DFT results

Calculations on the (100) surface of DyCoGa5 (P4/mmm) (ending in half a plane of Ga over DyCoGa2) with r2SCAN yield an outward shift δz of outer Ga atoms with respect to mid-slab of -0.02 Å.
Calculations on the (10-11) surface of K2Hg7 (P-3m1) (ending in half a plane of K over Hg) with r2SCAN yield an outward shift δz of outer K atoms with respect to mid-slab of -0.21 Å.
With r2SCAN, we obtain for the (11-20) surface of La3AuSiS7 (P63) (ending in half a plane of Au2Si2S2 over S) an outward shift δz of outer Au atoms with respect to mid-slab of -0.31 Å, an outward shift δz of outer Si atoms with respect to mid-slab of -0.92 Å and an outward shift δz of outer S atoms with respect to mid-slab of -0.19 Å.
With r2SCAN, we obtain for the (1 1 0) facet of cubic Co1 Cr4 Ni1 S8 (F-43m) (a half-occupied layer of S termination above a half-occupied layer of Cr, a half-occupied layer of S and NiCoCr2S4) an outward shift δz of outer S atoms with respect to mid-slab of -0.06 Å.
Calculations on the (1 0 1) facet of tetragonal Al2 Si1 Te1 (I-42d) (a half-occupied layer of Al termination above Te) with r²SCAN+rVV10 yield an outward shift δz of outer Al atoms with respect to mid-slab of -0.86 Å.
With r²SCAN+U, we obtain for the (0001) facet of trigonal Mn1 O6 Pd1 Te1 (P-31c) (a half-occupied layer of Mn termination above 3 O) an outward shift δz of outer Mn atoms with respect to mid-slab of -0.86 Å.
With r2SCAN, we obtain for the (0 1 0) facet of orthorhombic Al2 Mn1 (Cmcm) (Al termination above Mn) an outward shift δz of outer Al atoms with respect to mid-slab of 0.12 Å.
With r2SCAN, we obtain for the (0 0 1) facet of orthorhombic Co2 In1 Pr1 (Pmma) (In termination above Pr) an outward shift δz of outer In atoms with respect to mid-slab of -0.06 Å.
Calculations on the (1 1 0) facet of cubic N1 Ta3 Zn2 (P4_132) (2 Ta termination above 2 Zn) with r2SCAN yield an outward shift δz of outer Ta atoms with respect to mid-slab of -0.17 Å.
Calculations on the (11-20) surface of Ba4SrCa8 (R-3m) (ending in Ba4SrCa8 over Ba4SrCa8) with r2SCAN yield an outward shift δz of outer Sr atoms with respect to mid-slab of 0.12 Å and an outward shift δz of outer Ba atoms with respect to mid-slab of 0.18 Å.
Calculations on the (0001) facet of rhombohedral Li1 Se2 Tb1 (R-3m) (a half-occupied layer of Li termination above Se) with r2SCAN yield an outward shift δz of outer Li atoms with respect to mid-slab of -0.69 Å.
With r2SCAN, we obtain for the (0 1 0) facet of laffittite (AgHgAsS3) (S termination above Hg) an outward shift δz of outer S atoms with respect to mid-slab of 0.03 Å.
With r2SCAN, we obtain for the (1 1 0) facet of orthorhombic Br4 Li2 Mg1 (Cmmm) (a half-occupied layer of Li termination above 2 Br) an outward shift δz of outer Li atoms with respect to mid-slab of -0.65 Å.
Calculations on the (1 1 0) facet of cubic Al4 Pt4 Sr3 (I-43m) (a half-occupied layer of Sr termination above Pt) with r2SCAN yield an outward shift δz of outer Sr atoms with respect to mid-slab of -0.31 Å.
Calculations on the (0 0 1) facet of tetragonal ordered Mg1.5Zn0.5In (P4/mmm) (a half-occupied layer of Mg termination above In) with r2SCAN yield an outward shift δz of outer Mg atoms with respect to mid-slab of -0.33 Å.
With r²SCAN+rVV10, we obtain for the (1 0 0) facet of monoclinic magnesium amidoborane monoammoniate (Mg(NH3)(H5BN)2) (P2_1/c) (a half-occupied layer of H termination above a half-occupied layer of H, N, a half-occupied layer of H and B) an outward shift δz of outer H atoms with respect to mid-slab of -0.19 Å.
With r2SCAN, we obtain for the (001) surface of LaNb3O9 (P21/m) (ending in 2 O over La) an outward shift δz of outer O atoms with respect to mid-slab of 0.02 Å.
With r2SCAN, we obtain for the (1 0 0) facet of monoclinic C1 F1 La1 (C2/m) (F termination above La) an outward shift δz of outer F atoms with respect to mid-slab of -0.43 Å.
With r2SCAN, we obtain for the (110) surface of Ti2Mo2Ru (I4/mmm) (ending in Ti2Mo2Ru over Ti2Mo2Ru) an outward shift δz of outer Ru atoms with respect to mid-slab of -0.16 Å, an outward shift δz of outer Mo atoms with respect to mid-slab of -0.04 Å and an outward shift δz of outer Ti atoms with respect to mid-slab of -0.07 Å.
Calculations on the (0 0 1) facet of orthorhombic tin monosulfide (SnS) (Cmcm) (a half-occupied layer of SnS termination above SnS) with r²SCAN+rVV10 yield an outward shift δz of outer S atoms with respect to mid-slab of 0.03 Å and an outward shift δz of outer Sn atoms with respect to mid-slab of -0.27 Å.
With r2SCAN, we obtain for the (1 0 0) facet of body-centered tetragonal niobium dioxide (I4_1/a) (O termination above O and Nb) an outward shift δz of outer O atoms with respect to mid-slab of -0.20 Å.
With r2SCAN, we obtain for the (102) surface of ZnTaO3 (P-1) (ending in O over O and Zn) an outward shift δz of outer O atoms with respect to mid-slab of -0.11 Å.
Calculations on the (010) surface of NaCaAsO4 (Pnma) (ending in half a plane of Na over O) with r2SCAN yield an outward shift δz of outer Na atoms with respect to mid-slab of 0.03 Å.
With r²SCAN+rVV10, we obtain for the (001) surface of C2H3ClCuN (Pnma) (ending in CuH over N) an outward shift δz of outer H atoms with respect to mid-slab of 0.12 Å and an outward shift δz of outer Cu atoms with respect to mid-slab of -0.39 Å.
Calculations on the (1 1 6) facet of tetragonal As1 Cu1 Ga2 Te2 (I-4m2) (As1 Cu1 Ga2 Te2 termination above As1 Cu1 Ga2 Te2) with r²SCAN+rVV10 yield an outward shift δz of outer Ga atoms with respect to mid-slab of -0.55 Å, an outward shift δz of outer As atoms with respect to mid-slab of 0.12 Å and an outward shift δz of outer Cu atoms with respect to mid-slab of -0.51 Å.
Calculations on the (1 0 0) facet of rocksalt yttrium monosulfide (Fm-3m) (YS termination above YS) with r2SCAN yield an outward shift δz of outer Y atoms with respect to mid-slab of -0.20 Å and an outward shift δz of outer S atoms with respect to mid-slab of 0.17 Å.
With r²SCAN+rVV10, we obtain for the (10-14) facet of rhombohedral Se2 Tb1 Tl1 (R-3m) (Se termination above TlTb) an outward shift δz of outer Se atoms with respect to mid-slab of -0.04 Å.
Calculations on the (1 1 1) facet of cubic Ag2 Ga1 Mg1 (Fm-3m) (a half-occupied layer of Mg termination above Ag) with r2SCAN yield an outward shift δz of outer Mg atoms with respect to mid-slab of -0.21 Å.
Calculations on the (110) surface of CeNbO4 (C2/c) (ending in CeO over O) with r²SCAN+U yield an outward shift δz of outer O atoms with respect to mid-slab of 0.17 Å and an outward shift δz of outer Ce atoms with respect to mid-slab of -0.28 Å.
Calculations on the (0 1 0) facet of orthorhombic As3 Ba3 O1 Ta1 (Pnma) (Ba termination above As) with r²SCAN+rVV10 yield an outward shift δz of outer Ba atoms with respect to mid-slab of -0.07 Å.
With r2SCAN, we obtain for the (10-11) facet of hexagonal titanium monotelluride (TiTe) (P6_3/mmc) (a half-occupied layer of Ti termination above Te) an outward shift δz of outer Ti atoms with respect to mid-slab of -0.93 Å.
With r2SCAN, we obtain for the (1 0 1) facet of tetragonal Au2 Gd1 Si2 (I4/mmm) (a half-occupied layer of Gd termination above Au) an outward shift δz of outer Gd atoms with respect to mid-slab of -0.35 Å.